DFT results

crystal  system  theory  mean static permittivity (at fixed strain)  lowest principal static permittivity (at fixed strain)  middle principal static permittivity (at fixed strain)  highest principal static permittivity (at fixed strain)
m-ZrO2 (space group P21/c) with substitutional La at 3.12% of cation sites and Cl at 1.56% of anion sites  stress-free, Zr31LaO63Cl SQS supercell, one configuration  PBEsol  21.5  17.7  22.1  24.6